DFT results

According to DFT (PBE), indium(III) antimonide (InSb) (space group No. 186) (in the GaSb lattice) has a mean nearest-neighbour (NN) spacing of 2.688 Å and a mean bond length between the In site and its 4 nearest neighbours of 2.689 Å.